Simulation summary

1. bare tungsten(110), MoO2Cl2 adsorbed on a full inhibitor layer of aniline (bound by aniline → C6H6N* + ½ H2; 2.7 per nm²), 1.48 nm² cell: r2SCAN+rVV10 shortest distance from the molecule's O to the surface's W 2.04 Å, shortest distance from the molecule's Mo to the surface's W 2.75 Å, Δz of the precursor's Mo from the undisturbed layer's top heavy atom, positive above it -2.6 Å, net Bader charge of the adsorbed molecule -2.03 e